First-principles data

RuO4 on the pristine trigonal α-quartz SiO2 (0001) surface closed by siloxane bridges, undissociated, 0.70 molecules/nm² | r2SCAN+rVV10 (remark: not checked against measurements) | adsorption energy (negative if bound): -0.35 eV